DFT results

1. Bi3HfNbO9 (P21): DFT-r2SCAN Nb 4d orbital occupancy per atom 2.5, centre of gravity of the occupied Nb 4d states with respect to the top of the valence band -3.78 eV, O 2p orbital occupancy per atom 4.9, centre of gravity of the occupied O 2p states with respect to the top of the valence band -2.37 eV
2. Cs3TlCe2S6 (C2/m): r²SCAN+rVV10 Cs 5p orbital occupancy per atom 5.9, centre of gravity of the occupied Cs 5p states with respect to the top of the valence band -8.47 eV, Tl 6s orbital occupancy per atom 1.9, centre of gravity of the occupied Tl 6s states with respect to the top of the valence band -3.86 eV, Tl 6p orbital occupancy per atom 1.0, Ce 5d orbital occupancy per atom 2.1